{"compound": "ThRh2", "space_group": "P6_3/mmc", "method": "phonons alone in r2SCAN, at 300 K", "mean free path of electrons at 300 K [nm]": 11.0}
{"compound": "Zr6MoSb2", "space_group": "P-62m", "method": "phonons alone in PBEsol, at 300 K", "mean free path of electrons at 300 K [nm]": 2.8}
{"compound": "TiWRe2", "space_group": "Fm-3m", "method": "phonons alone in PBEsol, at 300 K", "mean free path of electrons at 300 K [nm]": 22.4}
{"compound": "CaSnAs", "space_group": "P4/nmm", "method": "phonons alone in PBEsol, at 300 K", "mean free path of electrons at 300 K [nm]": 9.7}
{"compound": "LiPd", "space_group": "R-3m", "method": "phonons alone in r2SCAN, at 300 K", "mean free path of electrons at 300 K [nm]": 40.5}
{"compound": "Zr4C3O", "space_group": "Pm-3m", "method": "phonons alone in PBEsol, at 300 K", "mean free path of electrons at 300 K [nm]": 8.0}
{"compound": "MgHf2RuRh2", "space_group": "P4/mmm", "method": "phonons alone in PBEsol, at 300 K", "mean free path of electrons at 300 K [nm]": 26.3}
{"compound": "ScIrBi", "space_group": "F-43m", "method": "phonons alone in PBEsol, at 300 K", "mean free path of electrons at 300 K [nm]": 4.4}
{"compound": "Zr5Pb3O", "space_group": "P6_3/mcm", "method": "phonons alone in r2SCAN, at 300 K", "mean free path of electrons at 300 K [nm]": 2.6}
{"compound": "MgHf2N3", "space_group": "P-3m1", "method": "phonons alone in PBEsol, at 300 K", "mean free path of electrons at 300 K [nm]": 4.7}
{"compound": "ZrTiAs", "space_group": "I4/mmm", "method": "phonons alone in PBEsol, at 300 K", "mean free path of electrons at 300 K [nm]": 9.1}
{"compound": "ordered Ta0.5Nb0.5", "space_group": "Pm-3m", "method": "phonons alone in PBEsol, at 300 K", "mean free path of electrons at 300 K [nm]": 3.2}